DFT results

At the PBEsol ΔSCF on r2SCAN geometries level, the aluminum–tin complex (AlGa–SnGa) in beta-gallium oxide (space group C2/m) (charge +1, on the Ga site with 6 O at 1.94 to 2.07 Å, atom: Sn with 6 O at 2.01 to 2.11 Å, part of the defect) (remark: such values missed their lab check, which had only other elements) shows a Sn 3d BE shift referenced to the tin-on-gallium defect with charge +1 of 0.03 eV.